First-principles data

GeNa2S4Zn in Pc, No. 7
functional: r2SCAN
rigidity modulus: 12 GPa
Young modulus: 33 GPa

AuZn4 in I4/m
functional: r2SCAN+rVV10
bulk modulus B_0: 118 GPa